Ru2ZnSi (Fm-3m) by DFT-r2SCAN => mean interband ε″ (800–2500 nm) 21
ScRu2Ga (Fm-3m) by DFT-r2SCAN => mean interband ε″ (800–2500 nm) 40
BaZn2Ge2 (I4/mmm) by DFT-r2SCAN => mean interband ε″ (800–2500 nm) 17
La6InSe5 (C2/m) by r2SCAN+rVV10 => mean interband ε″ (800–2500 nm) 15
Mo4ZnAlC2 (P-6m2) by DFT-r2SCAN => mean interband ε″ (800–2500 nm) 28
BaCoAl6 (P4/mmm) by DFT-r2SCAN => mean interband ε″ (800–2500 nm) 32
Sc2Mo2Ge2C (C2/m) by DFT-r2SCAN => mean interband ε″ (800–2500 nm) 28
La3Mg2Ge4 (C2/m) by DFT-r2SCAN => mean interband ε″ (800–2500 nm) 22
CaAu11Ge (C2/m) by DFT-r2SCAN => mean interband ε″ (800–2500 nm) 47
LiPd2Sn2 (P-3m1) by DFT-r2SCAN => mean interband ε″ (800–2500 nm) 9.7
Nb2IrGa3 (P63/mmc) by DFT-r2SCAN => mean interband ε″ (800–2500 nm) 41
ZrCrP (I4/mmm) by DFT-r2SCAN => mean interband ε″ (800–2500 nm) 28
Ba2Pt3AgBi4 (P-4m2) by r2SCAN+rVV10 => mean interband ε″ (800–2500 nm) 30
Hf2TiIrAu2Al3 (Amm2) by DFT-r2SCAN => mean interband ε″ (800–2500 nm) 32
Y3Rh2IrSn3 (P-62m) by DFT-r2SCAN => mean interband ε″ (800–2500 nm) 21
Y2AsTe (P63/mmc) by r2SCAN+rVV10 => mean interband ε″ (800–2500 nm) 3.1
Sc3Zr3MnTe2 (P-62m) by DFT-r2SCAN => mean interband ε″ (800–2500 nm) 33
NbRuPtCu (Pmmm) by DFT-r2SCAN => mean interband ε″ (800–2500 nm) 39
YPt7Si2 (I4/mmm) by DFT-r2SCAN => mean interband ε″ (800–2500 nm) 32
CaAgGe2 (Pnma) by DFT-r2SCAN => mean interband ε″ (800–2500 nm) 18
AgAu2GeSe4 (I222) by r2SCAN+rVV10 => mean interband ε″ (800–2500 nm) 5.8
La3Ni2As2N3 (I4/mmm) by DFT-r2SCAN => mean interband ε″ (800–2500 nm) 6.7
CrCoIr2 (Cmcm) by DFT-r2SCAN => mean interband ε″ (800–2500 nm) 45
YCoGa3Ge (I4mm) by DFT-r2SCAN => mean interband ε″ (800–2500 nm) 36
Ba4Mg3Ag (P4/mmm) by DFT-r2SCAN => mean interband ε″ (800–2500 nm) 18
ordered CoSe1.5S0.5 (C2/m) by r2SCAN+rVV10 => mean interband ε″ (800–2500 nm) 25
TaNiP2 (Pnma) by DFT-r2SCAN => mean interband ε″ (800–2500 nm) 35
La2HfIr4Si3 (P-4m2) by DFT-r2SCAN => mean interband ε″ (800–2500 nm) 25
Pt2HfGa (P63/mmc) by DFT-r2SCAN => mean interband ε″ (800–2500 nm) 15
Pd2PtCu2Au2 (C2/m) by DFT-r2SCAN => mean interband ε″ (800–2500 nm) 53
CrNiIr2 (Pmmm) by DFT-r2SCAN => mean interband ε″ (800–2500 nm) 75
CrMnAl4 (P4/mmm) by DFT-r2SCAN => mean interband ε″ (800–2500 nm) 19